When Mg substituting for Si neighboring a vacancy on the C sublattice ($\mathrm{Mg_{Si}}$–$\mathrm{V_{C}}$) in 4H-silicon carbide (4H polytype, charge -2, on the C site with 4 Si at 1.88 to 1.90 Å and the Si site with 4 C at 1.88 to 1.89 Å, atom: Mg with 3 C at 2.10 to 2.16 Å, part of the defect) is calculated with r²SCAN ΔSCF (remark: such values missed their lab check, which had only other elements; the frozen core may make Mg's shifts 10 to 20% too large), the Mg 2p core-level shift with respect to Mg_Si in the -2 charge state is 0.89 eV, the Mg 2p initial-state CLS vs. Mg_Si (q = -2) is 0.96 eV and the final-state contribution to the Mg 2p core-level shift relative to Mg on the Si site in charge state -2 is -0.07 eV.

We ran r²SCAN ΔSCF on Mg substituting for Ga neighboring Sn substituting for Ga ($\mathrm{Mg_{Ga}}$–$\mathrm{Sn_{Ga}}$) in monoclinic gallia (charge 0, on the Ga site with 6 O at 1.94 to 2.07 Å, atom: Mg with 6 O at 1.99 to 2.17 Å, part of the defect) (remark: such values missed their lab check, which had only other elements; the frozen core may make Mg's shifts 10 to 20% too large) and found that its Mg 2p core-level shift with respect to Mg_Ga in the -1 charge state is 0.45 eV, its Mg 2p initial-state CLS vs. Mg_Ga (q = -1) is 0.45 eV and its final-state contribution to the Mg 2p core-level shift relative to Mg on the Ga site in charge state -1 is 0.00 eV.

We ran PBEsol ΔSCF on r²SCAN geometries on F on N's site next to Mg on Ga's site in wurtzite GaN (space group P63mc) (charge -1, atom: Mg with 1 F at 1.91 Å and 3 N at 2.00 to 2.02 Å, part of the defect) (remark: such values missed their lab check, which had only other elements; the frozen core may make Mg's shifts 10 to 20% too large) and found that its Mg 2p core-level shift with respect to Mg_Ga in the -1 charge state is 0.59 eV.

When Mg substituting for Sc neighboring Mg substituting for Sc ($\mathrm{Mg_{Sc}}$–$\mathrm{Mg_{Sc}}$) in cubic scandium(III) oxide (charge 0, on the Sc site with 6 O at 2.08 to 2.16 Å and the Sc site with 6 O at 2.12 Å, atom: Mg with 6 O at 2.04 to 2.10 Å, part of the defect) is calculated with HSE06 ΔSCF on r²SCAN geometries (remark: such values missed their lab check, which had only other elements; the frozen core may make Mg's shifts 10 to 20% too large), the Mg 2p core-level shift with respect to Mg_Sc in the -1 charge state is 0.27 eV.